formula, space group, system, experimental value, functional, result
β-quartz germanium dioxide, -, -, GeO2 (phase not stated): density = 4.25 g/cm³, r2SCAN, D_calc 3.546 g/cc; mean nearest-neighbour distance 1.728 Å; cell length a 5.369 Å; lattice constant c 5.889 Å; mean bond length between the Ge site and its 4 nearest neighbours 1.728 Å
MgZnS2, "P3m1, #156", -, -, PET-MAD-S 1.6 (machine-learned potential), lowest q = 0 optical phonon frequency ν_opt (minus sign if imaginary) 79.00 1/cm
LiIr, "P-6m2, #187", +4.5% shear strain between [0001] and [11-20], -, PBE, D(E) averaged from about 0.2 eV below to about 0.2 eV above E_F 0.668 states/eV per atom; strain energy per atom 2.182 meV/atom; shearing stress 1.132 GPa
Ge2Ga2Te5, "P-3m1, #164", +2.4% biaxial strain in the (0001) plane, -, LDA, volume 26.1 Å³/atom